Compound  Case  Method  Remark  Result
reaction Rh(EtCp)(cod)* → Rh(cyclo[C(CHCH3)CHCHCHCH])(cod)* + H* on Rh(111) precovered with 5.7 CO per nm²  1.57 nm² cell, cod: 1,5-cyclooctadiene  RPBE//rev-vdW-DF2  any barrier to entering the layer is left out  energy of the transition state relative to the gas-phase reactant 0.55 eV
a 3-atom Ta cluster on monolayer 1T-SnS2  lowest form found, including any reaction with the surface  r2SCAN+rVV10  this method missed its lab check; it reacts with the surface, and a lower structure may well be missing  energy per atom relative to the bulk metal -0.11 eV; binding energy per atom against free atoms (positive if bound) 8.41 eV